Simulation summary

1. wurtzite AlN [P63mc], O on N's site next to Zr on Al's site, charge 0, spin 1, about Cs symmetry, nucleus: O with 3 Al at 1.82 to 1.97 Å and 1 Zr at 2.21 Å, part of the defect, 2.21 Å from the atom with the most spin: r2SCAN on HSE06 geometries (remark: the ground state is unsure) ¹⁷O quadrupole coupling constant 1.66 MHz, atomic spin population (Voronoi partitioning) 0.125 electrons